{"compound": "Er-doped antipolar orthorhombic Pbca HfO2 with 12.5% Er on the cation sites and 3.12% charge-compensating O vacancies on the O sites", "system": "stress-free, one quasi-random Hf28Er4O62 cell", "method": "r²SCAN+rVV10", "CN_eff(Er)": 6.7, "mean interatomic distance from Er to its bonded neighbors [Å]": 2.273, "CN_eff(Hf)": 6.6, "mean interatomic distance from Hf to its bonded neighbors [Å]": 2.125, "CN_eff(O)": 3.4, "mean interatomic distance from O to its bonded neighbors [Å]": 2.136}
{"compound": "Pca2₁ ZrO2 with 6.25% Er on cation sites, compensated by vacancies on 1.56% of O sites", "system": "(001) film at -2% biaxial strain, one quasi-random Zr30Er2O63 cell", "method": "r²SCAN+rVV10", "CN_eff(Er)": 6.4, "mean interatomic distance from Er to its bonded neighbors [Å]": 2.234, "CN_eff(Zr)": 6.7, "mean interatomic distance from Zr to its bonded neighbors [Å]": 2.129, "CN_eff(O)": 3.4, "mean interatomic distance from O to its bonded neighbors [Å]": 2.131}